* GaAl2B3N6 (Cm), neutral B vacancy (site 2 of 3), 36-atom cell: PBEsol (remark: doubtful: the moment doesn't fit the electron count, so bands are partly filled on this k-mesh) total spin magnetic moment of the cell 0.804 Bohr magnetons, largest atomic spin magnetic moment 0.285 Bohr magnetons
* AlPb2NbO6 (Pmm2), N substituting for O (site 4 of 5), 16.7% N: PBEsol total spin magnetic moment of the cell 0.944 Bohr magnetons, largest atomic spin magnetic moment 0.704 Bohr magnetons
* lead bromide (PbBr₂) (P3m1), neutral Br(Pb) center (site 2 of 3), 36-atom cell: optB88-vdW (remark: doubtful: the moment doesn't fit the electron count, so bands are partly filled on this k-mesh) total spin magnetic moment of the cell 0.560 Bohr magnetons, largest atomic spin magnetic moment 0.114 Bohr magnetons
* willemite-II Si₃N₄, C(N) center, 6.25% C: r2SCAN total spin magnetic moment of the cell 1 Bohr magnetons, largest atomic spin magnetic moment 0.386 Bohr magnetons
* MoPO5 (P4/n), neutral P-on-Mo antisite, 28-atom cell: PBE total spin magnetic moment of the cell 3 Bohr magnetons, largest atomic spin magnetic moment 0.381 Bohr magnetons
* ordered Ge₁.₅Si₁.₅N₄ (R3̄m), B(Ge) center (6-fold site), 1 in 6: PBEsol total spin magnetic moment of the cell 1 Bohr magnetons, largest atomic spin magnetic moment 0.221 Bohr magnetons
* scandium cadmium aluminum oxide (ScCdAlO₄) (R3m), neutral V(Cd) center, 28-atom cell: PBEsol total spin magnetic moment of the cell 2 Bohr magnetons, largest atomic spin magnetic moment 0.361 Bohr magnetons
* copper silver gallium selenide (CuAgGa₂Se₄) (I4̄), Pd(Cu) center, 1 in 4: PBEsol total spin magnetic moment of the cell 0.931 Bohr magnetons, largest atomic spin magnetic moment 0.369 Bohr magnetons
* manganese aluminum oxide (MnAl₂O₄) (I4₁/amd), Zn(Al) center, 1 in 8: PBE (remark: doubtful) total spin magnetic moment of the cell 0.000 Bohr magnetons, largest atomic spin magnetic moment 3.754 Bohr magnetons
* cubic ZrBaO₃, neutral V(Ba) center, 40-atom cell: PBEsol (remark: doubtful: the moment doesn't fit the electron count, so bands are partly filled on this k-mesh) total spin magnetic moment of the cell 0.654 Bohr magnetons, largest atomic spin magnetic moment 0.030 Bohr magnetons
* MoW₃S₇Se (P3m1), neutral V(W) center (site 3 of 3), 48-atom cell: PBE+D3(BJ) (remark: doubtful) total spin magnetic moment of the cell 0.131 Bohr magnetons, largest atomic spin magnetic moment 0.021 Bohr magnetons
* anatase TiO₂, vanadium-for-Ti substitution, under +0.75% of biaxial strain in the (001) plane, 10% V: PBE+U total spin magnetic moment of the cell 1 Bohr magnetons, largest atomic spin magnetic moment 0.925 Bohr magnetons
* zinc-blende GaAs (F4̄3m), neutral V(Ga) center, 32-atom cell: PBEsol (remark: doubtful: the moment doesn't fit the electron count, so bands are partly filled on this k-mesh) total spin magnetic moment of the cell 1.567 Bohr magnetons, largest atomic spin magnetic moment 0.097 Bohr magnetons
* indium gallium oxide (InGaO₃) (R32), N(O) center (next to 2 Ga), 1 in 24: PBE+D4 total spin magnetic moment of the cell 1 Bohr magnetons, largest atomic spin magnetic moment 0.506 Bohr magnetons
* barium strontium titanium oxide (Ba₂SrTi₃O₉) (Cm), Fe(Ti) center (site 3 of 3), 1 in 6: PBE total spin magnetic moment of the cell 3.998 Bohr magnetons, largest atomic spin magnetic moment 3.057 Bohr magnetons
* TiMnO₃-II, Bi(Ti) center, 1 in 8: PBEsol total spin magnetic moment of the cell 1 Bohr magnetons, largest atomic spin magnetic moment 4.199 Bohr magnetons
* strontium titanium molybdenum oxide (Sr₂TiMoO₆) (I4/m), Fe(Ti) center, 1 in 4: r2SCAN (remark: doubtful) total spin magnetic moment of the cell 0.335 Bohr magnetons
* 2H-SiC (P6₃mc), Al(Si) center, 1 in 18: PBE (remark: doubtful) total spin magnetic moment of the cell 0.271 Bohr magnetons, largest atomic spin magnetic moment 0.019 Bohr magnetons
* Pb6S3SeTe2 (P2/m), In substituting for Pb (next to 4 S and 2 Te), 1 in 12: PBE (remark: doubtful) total spin magnetic moment of the cell 0.364 Bohr magnetons, largest atomic spin magnetic moment 0.066 Bohr magnetons
* GeSi7 (Pm), neutral Si vacancy (site 3 of 7), 32-atom cell: LDA (remark: doubtful: the moment doesn't fit the electron count, so bands are partly filled on this k-mesh) total spin magnetic moment of the cell 0.519 Bohr magnetons, largest atomic spin magnetic moment 0.344 Bohr magnetons
* Zn₃Si₂GeN₆ (P31m), Ga(Si) center, 1 in 6: r2SCAN (remark: doubtful: the moment doesn't fit the electron count, so bands are partly filled on this k-mesh) total spin magnetic moment of the cell 0.576 Bohr magnetons, largest atomic spin magnetic moment 0.102 Bohr magnetons
* tantalum oxide (Ta₂O₅) (Cmmm), N(O) center (site 1 of 3), 1 in 20: PBE total spin magnetic moment of the cell 1 Bohr magnetons, largest atomic spin magnetic moment 0.661 Bohr magnetons
* LiHS (Pmc2₁), Mn(Li) center, 25% Mn: PBEsol total spin magnetic moment of the cell 4 Bohr magnetons, largest atomic spin magnetic moment 3.463 Bohr magnetons
* lanthanum rhodium oxide (LaRhO₃) (Pnma), Sr(La) center, 25% Sr: optB88-vdW (remark: doubtful) total spin magnetic moment of the cell 0.000 Bohr magnetons, largest atomic spin magnetic moment 0.000 Bohr magnetons